First-principles data

Within r2SCAN+U, NaMn2VF8 (Cmmm) is found to have an EFG V_zz (Na) of -1.56 ×10²¹ V/m², an EFG asymmetry parameter η at the Na site of 0.75, an absolute value of the nuclear quadrupole coupling constant of sodium of 3.92 MHz, a highest Na NQR frequency of 2.14 MHz, an EFG V_zz (Mn) of -2.56 ×10²¹ V/m² and an EFG asymmetry parameter η at the Mn site of 0.16.
Within r2SCAN+rVV10, Hg3InAsSCl4 (P63mc) is found to have an EFG V_zz (In) of 8.29 ×10²¹ V/m², an EFG asymmetry parameter η at the In site of 0.00, an absolute value of the nuclear quadrupole coupling constant of indium of 155 MHz, a highest In NQR frequency of 25.8 MHz, an EFG V_zz (As) of -4.56 ×10²¹ V/m² and an EFG asymmetry parameter η at the As site of 0.00.
Within r²SCAN, CeCr6S8 (R-3) is found to have an EFG V_zz (Cr) of -2.47 ×10²¹ V/m², an EFG asymmetry parameter η at the Cr site of 0.23, an absolute value of the nuclear quadrupole coupling constant of chromium of 8.96 MHz and a highest Cr NQR frequency of 4.52 MHz.
Zn2In2Sn (P4/mbm) was studied in r²SCAN, where its EFG V_zz (Zn) equals -2.19 ×10²¹ V/m², its EFG asymmetry parameter η at the Zn site equals 0.24, its absolute value of the nuclear quadrupole coupling constant of zinc equals 6.47 MHz, its highest Zn NQR frequency equals 1.92 MHz, its EFG V_zz (In) equals 5.98 ×10²¹ V/m² and its EFG asymmetry parameter η at the In site equals 0.49.